Simulation summary

crystal & system & method & remark & log10 of the rate constant of the reaction from the adsorbed state in s⁻¹ (250 °C) \\
\hline
bare W(110) & reaction HfCp(NMe2)3 → Hf(C5H5)(NMe2)2* + NMe2* (HfCp(NMe2)3 = (cyclopentadienyl)tris(dimethylamido)hafnium) at a full inhibitor layer of thiophene (bound by thiophene → C4H4S*; 2.7 per nm²), 1.48 nm² cell, gas at 10 Pa & transition-state theory on rev-vdW-DF2//r2SCAN+rVV10 & not checked against measurements; other bonds change too; with estimated vibrations & -3.2 \\
(101) surface of α-cristobalite SiO$_2$ with 4.9 single Si-OH groups per nm² & reaction O-H* + MoOCl4 → O-MoCl4(OH)*, A = 1.63 nm², P = 10 Pa & transition-state theory on rev-vdW-DF2//r2SCAN+rVV10 & this method missed its lab check on sticking probabilities; a higher saddle may lie on the way; with estimated vibrations & 8.6 \\
bare Ru(0001) & reaction Hf(NMe2)4 → Hf(NMe2)3* + NMe2* (Hf(NMe2)4 = tetrakis(dimethylamido)hafnium) at a full inhibitor layer of ethanethiol (bound by EtSH → C2H5S* + ½ H2; 6.3 per nm²), less one molecule per cell,, 1.57 nm² cell, gas at 10 Pa & transition-state theory on optB88-vdW//r2SCAN+rVV10 & not checked against measurements; a structure isn't fully relaxed; from a constrained structure, not a true saddle; the inhibitors move aside, over an unknown barrier; with estimated vibrations & -23.2 \\
amorphous Si$_3$N$_4$ surface with 4.3 NH$_2$ nm⁻² and 4.3 NH nm⁻² & reaction [C2H3O2]* + Hf(NEtMe)4 → NEtMe* + [C2H3O2]Hf(NEtMe)3 (Hf(NEtMe)4 = tetrakis(ethylmethylamido)hafnium) at a full inhibitor layer of acetic acid (bound by AcOH + NH2* → C2H3O2* + NH3; 4.3 per nm²), A = 1.16 nm², P = 10 Pa & transition-state theory on ωB97M-V//r2SCAN+rVV10 & not checked against measurements; crowded by its periodic images; from a constrained structure, not a true saddle; its edge-sharing tetrahedra may be unusually reactive; one patch of a glass that a learned potential made; the slab has a lower form; with estimated vibrations & -14.1 \\
bare Cu(111) & reaction Ru(EtCp)2 → Ru(EtCp)* + EtCp* (Ru(EtCp)2 = bis(ethylcyclopentadienyl)ruthenium) at a full inhibitor layer of butylphosphonic acid (bound by BuPO3H2 → PC4H10O3* + ½ H2; 5.4 per nm²), less one molecule per cell,, 1.48 nm² cell, gas at 10 Pa & transition-state theory on optB88-vdW//r2SCAN+rVV10 & not checked against measurements; a surface atom is drawn up, over an unknown barrier; from a constrained structure, not a true saddle; the inhibitors move aside, over an unknown barrier; the reference layer relaxed to a lower form; with estimated vibrations & -19.1 \\
amorphous HfO$_2$ surface with an OH density of 6.7 nm⁻² & reaction O-H* + Hf(MeCp)2Me(OMe) → O-Hf(MeCp)2(OMe)* + CH4 (Hf(MeCp)2Me(OMe) = methoxo(methyl)bis(methylcyclopentadienyl)hafnium) at a full inhibitor layer of acetylacetone (enol) (bound by Hacac + OH* → C5H7O2* + H2O; 3.3 per nm²), A = 1.19 nm², P = 10 Pa & transition-state theory on ωB97M-V//r2SCAN+rVV10 & not checked against measurements; a higher saddle may lie on the way; a spectator ligand has slipped on or left its metal; a surface atom is drawn up, over an unknown barrier; an unconfirmed saddle; one patch of a glass that a learned potential made; with estimated vibrations & -18.2 \\
bare TiN(100) surface & reaction Ru(PhEt)(Et-chd) → Ru(PhEt)* + Et-chd* (Ru(PhEt)(Et-chd) = (1-ethyl-1,4-cyclohexadiene)(ethylbenzene)ruthenium) at a full inhibitor layer of acetylacetone (enol) (bound by Hacac → C5H7O2* + ½ H2; 3.4 per nm²), A = 1.78 nm², P = 10 Pa & transition-state theory on rev-vdW-DF2//r2SCAN+rVV10 & not checked against measurements; a surface atom is drawn up, over an unknown barrier; from a constrained structure, not a true saddle; its electronic state is in doubt; with estimated vibrations & -54.3 \\
amorphous Al$_2$O$_3$ surface with an OH density of 7.2 nm⁻² & reaction O-H* + Mo(MeCp)(CO)2(NO) → O-Mo(CO)2(NO)* + MeCpH (Mo(MeCp)(CO)2(NO) = dicarbonyl(methylcyclopentadienyl)(nitrosyl)molybdenum) at a full inhibitor layer of acetic acid (bound by AcOH + OH* → C2H3O2* + H2O; 5.4 per nm²), less one molecule per cell,, A = 1.11 nm², P = 10 Pa & transition-state theory on ωB97M-V//r2SCAN+rVV10 & not checked against measurements; a higher saddle may lie on the way; an unconfirmed saddle; one patch of a glass that a learned potential made; the reference layer relaxed to a lower form; the slab has a lower form; with estimated vibrations & -18.9 \\